Calculated properties

Task: estimate the SevenNet-l3i5 (machine-learned potential) result for LiAg2SO4F (P-42m) (remark: doubtful: the cell and its end members may not have kept one structure).
Answer: mixing energy relative to Ag3SO4F and Li3SO4F in the P-43m structure 20.57 meV atom⁻¹